* cubic potassium aluminate(111) slab: r²SCAN surface energy 0.89 J/m2
* CaBi₄S₇(102̄) slab (space group C2/m, monoclinic): r²SCAN+rVV10 (remark: perhaps lowered by a distortion) surface energy 0.46 J/m2
* PbSnO₃ (lead metastannate) (space group R3̄, rhombohedral), (0001) facet: r²SCAN+rVV10 surface energy 0.16 J/m2
* ordered BeSn₀.₅Si₀.₅P₂(110) slab (space group I4̄, tetragonal): r²SCAN surface energy 1.08 J/m2
* Nb₈Tc(332) slab (space group I4/mmm, tetragonal): r²SCAN surface energy 2.64 J/m2
* Hg8Pb3 (space group P-1), (012) surface: r²SCAN surface energy 0.27 J/m2
* Be4Te3Se (space group I-42m), (102) surface: r²SCAN+rVV10 surface energy 0.59 J/m2
* Sc₃Ni₃Zn(001) slab (space group Cmcm, orthorhombic), spin polarization neglected: r²SCAN surface energy 1.68 J/m2
* CsLiZnS₂(001) slab (space group I4̄m2, tetragonal): r²SCAN+rVV10 (remark: may be polar) surface energy 1.24 J/m2
* stannite copper magnesium tin selenide(001) slab: r²SCAN (remark: may be polar) surface energy 0.91 J/m2
* WAl₅(112̄2) slab (space group P6₃22, hexagonal): r²SCAN surface energy 1.71 J/m2
* α-silicon nitride(101̄0) slab: r²SCAN surface energy 3.01 J/m2; vs lab value: Si3N4 (phase not stated): mean surface energy = 1.8 J/m² (powder, clean, not oxidised)
* Y2Tl3 (space group P4/m), (100) surface: r²SCAN surface energy 0.83 J/m2
* NiPdGe₂(001) slab (space group P2₁/m, monoclinic), spin polarization neglected: r²SCAN surface energy 1.32 J/m2
* β-tantalum oxynitride(100) slab: r²SCAN+rVV10 surface energy 1.82 J/m2
* AgGaTeSe(110) slab (space group Cc, monoclinic): r²SCAN surface energy 0.32 J/m2
* LaHfSbO₆(112̄2) slab (space group P312, trigonal): r²SCAN surface energy 1.13 J/m2
* CuGa3As2Te2 (space group P-4m2), (001) surface: r²SCAN (remark: may be polar) surface energy 0.98 J/m2
* Sc₅P₄Se(310) slab (space group I4/m, tetragonal): r²SCAN surface energy 0.77 J/m2
* V4SiC2 (space group Cmcm), (130) surface: r²SCAN surface energy 2.00 J/m2
* Sm₂Cu₂Cd(001) slab (space group P4/mbm, tetragonal): r²SCAN surface energy 1.19 J/m2
* Ca₃PdSi₃(011) slab (space group Cmcm, orthorhombic): r²SCAN surface energy 0.99 J/m2
* RbAlS₃(130) slab (space group Cc, monoclinic): r²SCAN surface energy 0.19 J/m2
* V₂WO₈(201) slab (space group Cm, monoclinic): r²SCAN (remark: may be polar) surface energy 0.59 J/m2
* YbNi₄P₂(211) slab (space group P4₂/mnm, tetragonal), spin polarization neglected: r²SCAN surface energy 1.61 J/m2
* PdS₂Cl₆(010) slab (space group P1̄, triclinic): r²SCAN+rVV10 surface energy 0.14 J/m2
* Sr₂RhHfO₆(111̄) slab (space group C2/m, monoclinic): r²SCAN surface energy 1.32 J/m2
* ScGe2 (space group Cmcm), (151) surface: LDA surface energy 1.37 J/m2
* SrSn₃Te₄(110) slab (space group P4/mmm, tetragonal): r²SCAN+rVV10 surface energy 0.34 J/m2
* Ag3Al (space group R3), (12-32) surface: r²SCAN surface energy 1.16 J/m2
* mariinskite (beryllium chromite), (211) facet: r²SCAN+U surface energy 2.05 J/m2
* hexagonal FeInO₃(213̄0) slab: r²SCAN+U surface energy 1.38 J/m2